gas-phase reaction Ti(C5Me5)(NMe2)3 → Ti(C5Me5)H(NMe2)2 + MeN=CH2 by ωB97M-V//PBE0-D3(BJ) (remark: not checked against measurements) → enthalpy change of the reaction at 298 K 154.1 kJ/mol, Gibbs energy change on reaction at 298 K and 1 bar 99 kJ/mol, Gibbs energy change on reaction at 500 K and 1 bar 60 kJ/mol, Gibbs energy change on reaction at 700 K and 1 bar 23 kJ/mol
gas-phase reaction Ir(cod)Cp → Ir(cod) + Cp, cod: 1,5-cyclooctadiene by r²SCAN+rVV10//PBE0-D3(BJ) (remark: not checked against measurements) → molar reaction enthalpy at 298 K 455.0 kJ/mol